DFT results

tungsten at a Σ5 coincidence-site-lattice symmetric tilt boundary in fcc Ir, (310) plane and [001] tilt axis (taking the place of iridium atoms, 4.28 solute atoms per square nanometre) was studied in LAK + Landauer transport (remark: the same calculation in r2SCAN missed its lab check on pure metals' clean boundaries; may not be converged), where its increase in resistance-area product over the clean boundary equals 0.193 fΩ m², its area-normalized resistance equals 1.01 fΩ m², its mean electron reflection probability equals 67.1 % and its Landauer conductance per unit area equals 0.6629 ×10¹⁵ S/m².
Within PBEsol + Landauer transport, the Σ5 (310)[001] symmetric tilt GB in CsCl-type NiAl with P on Ni sites (solute coverage of 3.86 nm⁻²) (remark: the same calculation in r2SCAN missed its lab check on pure metals' clean boundaries; may not be converged) is found to have an increase in resistance-area product over the clean boundary of 0.663 fΩ m², an area-normalized resistance of 1.22 fΩ m², a mean electron reflection probability of 55.1 % and a Landauer conductance per unit area of 0.4518 ×10¹⁵ S/m².
Within PBEsol + Landauer transport, the fcc Cu Σ3(111)[1$\bar{1}$0] symmetric tilt GB (coherent twin) with Mo solute (taking the place of copper atoms, 1.51 solute atoms per square nanometre) (remark: the same calculation in r2SCAN missed its lab check on pure metals' clean boundaries; the solute hardly binds there; the solute's site lies off the boundary plane; may not be converged) is found to have an increase in resistance-area product over the clean boundary of 0.49 fΩ m², an area-normalized resistance of 0.517 fΩ m², a mean electron reflection probability of 36.5 % and a Landauer conductance per unit area of 0.7070 ×10¹⁵ S/m².
Within r2SCAN + Landauer transport, tungsten on the Si sublattice at the Σ11 (113)[1$\bar{1}$0] symmetric tilt grain boundary in fluorite CoSi$_{2}$ (solute coverage of 2.13 nm⁻²) (remark: this method missed its lab check on pure metals' clean boundaries; may not be converged) is found to have an increase in resistance-area product over the clean boundary of 2.13 fΩ m², an area-normalized resistance of 4.11 fΩ m², a mean electron reflection probability of 76.7 % and a Landauer conductance per unit area of 0.1866 ×10¹⁵ S/m².
the bcc-Mo Σ17(530)[001] STGB (solute: N) (interstitial, 3.46 solute atoms/nm²) was studied in r2SCAN + Landauer transport (remark: this method missed its lab check on pure metals' clean boundaries; may not be converged), where its increase in resistance-area product over the clean boundary equals 0.112 fΩ m², its area-normalized resistance equals 0.973 fΩ m², its mean electron reflection probability equals 53.8 % and its Landauer conductance per unit area equals 0.5536 ×10¹⁵ S/m².
Within r2SCAN + Landauer transport, N solute at the Σ9 (221)[1$\bar{1}$0] STGB in fcc Rh (interstitial, 4.62 solute atoms/nm²) (remark: this method missed its lab check on pure metals' clean boundaries; may not be converged) is found to have an increase in resistance-area product over the clean boundary of 0.141 fΩ m², an area-normalized resistance of 0.546 fΩ m², a mean electron reflection probability of 55.2 % and a Landauer conductance per unit area of 1.012 ×10¹⁵ S/m².
Within r2SCAN + Landauer transport, interstitial N at the (112)[1-10] symmetric tilt grain boundary in θ-CuAl2 (1.21 solute atoms per nm²) (remark: this method missed its lab check on pure metals' clean boundaries; may include another fault beside the boundary; a lower structure may exist; the solute hardly binds there; the solute's site lies off the boundary plane; may not be converged) is found to have an increase in resistance-area product over the clean boundary of 0.182 fΩ m², an area-normalized resistance of 0.770 fΩ m², a mean electron reflection probability of 43.4 % and a Landauer conductance per unit area of 0.5633 ×10¹⁵ S/m².
Within r2SCAN + Landauer transport, hydrogen as an impurity at the asymmetrical 70° (10 $\bar{6}$ $\bar{4}$ 1)//(8 $\bar{6}$ $\bar{2}$ $\bar{9}$) boundary in h.c.p. ruthenium (lowest-lying configuration found, 1.99 solute atoms nm⁻²) (remark: this method missed its lab check on pure metals' clean boundaries) is found to have an increase in resistance-area product over the clean boundary of -0.005 fΩ m², an area-normalized resistance of 0.754 fΩ m², a mean electron reflection probability for incidence from the (10 $\bar{6}$ $\bar{4}$ 1) grain of 51.4 %, a mean electron reflection probability for incidence from the (8 $\bar{6}$ $\bar{2}$ $\bar{9}$) grain of 57.3 % and a Landauer conductance per unit area of 0.7205 ×10¹⁵ S/m².
Within LAK + Landauer transport, the MnP-type NiSi (110) twin boundary with Sn in place of Ni (solute coverage of 1.47 nm⁻²) (remark: the same calculation in r2SCAN missed its lab check on pure metals' clean boundaries; may not be converged) is found to have an increase in resistance-area product over the clean boundary of 0.050 fΩ m², an area-normalized resistance of 1.24 fΩ m², a mean electron reflection probability of 42.6 % and a Landauer conductance per unit area of 0.3440 ×10¹⁵ S/m².
Within r2SCAN + Landauer transport, an interstitial nitrogen impurity at the (131) twin interface in C54 TiSi$_{2}$ (1.37 solutes/nm², a < b < c setting) (remark: this method missed its lab check on pure metals' clean boundaries; may not be converged) is found to have an increase in resistance-area product over the clean boundary of -0.1 fΩ m², an area-normalized resistance of 1.84 fΩ m², a mean electron reflection probability of 53.5 % and a Landauer conductance per unit area of 0.2900 ×10¹⁵ S/m².
Cl substituting for Al at the Σ11 (113)[1-10] symmetric tilt grain boundary in L12 Al3Sc (solute coverage of 0.9 nm⁻²) was studied in r2SCAN + Landauer transport (remark: this method missed its lab check on pure metals' clean boundaries; may not be converged), where its increase in resistance-area product over the clean boundary equals 0.060 fΩ m², its area-normalized resistance equals 1.80 fΩ m², its mean electron reflection probability equals 50.7 % and its Landauer conductance per unit area equals 0.2819 ×10¹⁵ S/m².
Si substituting for Ru at the Σ3 (111)[1$\bar{1}$0] symmetric tilt grain boundary in CsCl-type RuAl (solute coverage of 6.49 nm⁻²) was studied in LAK + Landauer transport (remark: the same calculation in r2SCAN missed its lab check on pure metals' clean boundaries; the functionals differ widely on the added resistance; may not be converged), where its increase in resistance-area product over the clean boundary equals 0.34 fΩ m², its area-normalized resistance equals 1.87 fΩ m², its mean electron reflection probability equals 72.1 % and its Landauer conductance per unit area equals 0.3860 ×10¹⁵ S/m².